Computed values

According to LDA, orthorhombic tantalum niobium nitride (TaNb2N3) (Cmcm) (56% unlike-species pairs, Cmcm ordering) has a calculated band gap of 0.00 eV.